First-principles data

According to MS2, ordered Cd0.5Hg0.5O (P6_3/mmc) has a heat of formation of -0.76 eV/atom. At the LDA level, HgZn2In2O6 (R3m) (remark: doubtful: it includes the strain energy of another functional's geometry) shows a heat of formation of -1.40 eV/atom. According to PBEsol, Zn4SSe2Te (P3m1) has a heat of formation of -0.60 eV/atom. At the SCAN+rVV10 level, ZrNbCB (P4/mmm) shows a heat of formation of -0.66 eV/atom. At the LDA level, Ca2Cu3 (P-3m1) (remark: doubtful: it includes the strain energy of another functional's geometry) shows a heat of formation of -0.06 eV/atom. At the r2SCAN level, MgZnAl (Imma) shows a heat of formation of -0.06 eV/atom. At the WC level, Zn3Ge (Pm-3m) shows a heat of formation of 0.13 eV/atom. According to RPA@r2SCAN, YNi4Sn (Cmmm) (remark: doubtful: it includes the strain energy of another functional's geometry) has a heat of formation of -0.39 eV/atom. At the PET-MAD-S 1.6 (machine-learned potential) level, LiBaSb (P-6m2) shows a heat of formation of -1.10 eV/atom. At the PET-MAD-S 1.6 (machine-learned potential) level, In2GaAlSb4 (Pmm2) shows a heat of formation of -0.23 eV/atom. According to LDA, Nb2O5 (C2/m) (remark: doubtful: it includes the strain energy of another functional's geometry) has a heat of formation of -2.90 eV/atom. Experimentally, Nb2O5 (phase not stated) has a formation enthalpy of -1940 kJ/mol. At the vdW-DF3-opt1 level, H5NCl2 (Imm2) shows a heat of formation of -0.68 eV/atom. At the MACE-MPA-0 (machine-learned potential) level, ZrSc2Pt3Pd3In3 (Imm2) shows a heat of formation of -0.86 eV/atom. According to PBEsol, V4CN (P-3m1) has a heat of formation of -0.80 eV/atom. At the HSE06 level, HfZrMoN3 (P-6m2) (remark: doubtful: it includes the strain energy of another functional's geometry) shows a heat of formation of -1.11 eV/atom. At the r2SCAN+D3(BJ) level, ordered Ga0.75Al0.25P (P3m1) shows a heat of formation of -0.55 eV/atom. According to PBEsol, TaWMo2C4 (P2/m) has a heat of formation of -0.08 eV/atom. At the r2SCAN level, GeSiO4 (C2221) shows a heat of formation of -2.40 eV/atom. At the PET-MAD-S 1.6 (machine-learned potential) level, Ga5N2As3 (R3m) shows a heat of formation of -0.20 eV/atom. At the AM05 level, BaAuZn2Si (I4mm) shows a heat of formation of -0.41 eV/atom. According to HSE06, GaAlInBP4 (Pm) has a heat of formation of -0.27 eV/atom. According to MACE-MPA-0 (machine-learned potential), CdSbP (C2) has a heat of formation of 0.02 eV/atom. At the LDA level, Lu2Tl2SSe3 (P3m1) shows a heat of formation of -1.35 eV/atom. According to PBEsol, Zr2PdAl2 (P4/mbm) has a heat of formation of -0.63 eV/atom. At the HSE06 level, Zn2Si2P3As (C2) shows a heat of formation of -0.36 eV/atom. According to SevenNet-0 (machine-learned potential), ordered Hg0.2Zn0.8S (I-4) has a heat of formation of -0.66 eV/atom. According to HSE06, NbCu3 (P6_3/mmc) (remark: doubtful: it includes the strain energy of another functional's geometry) has a heat of formation of 0.25 eV/atom. According to HSE06, K2InF5 (P4/mmm) has a heat of formation of -2.75 eV/atom. At the PBEsol level, InGa4As2P3 (R3m) shows a heat of formation of -0.31 eV/atom. According to PBEsol, Hg3NCl3 (Pm) has a heat of formation of -0.16 eV/atom. According to HSE06, NaCu2PSe2S2 (Fmm2) has a heat of formation of -0.53 eV/atom. At the r2SCAN level, NaBeN (Cmce) shows a heat of formation of -0.79 eV/atom.